First-principles data

| Formula | Space group | Theory | Remark | Alloy formation enthalpy from the P2 parent compounds SnGe3O8 and SnSi3O8 [meV per atom] |
|---|---|---|---|---|
| SnSiGe2O8 | P2 | GGA-PBE | doubtful: it includes the strain energy of another functional's geometry | -7.305 |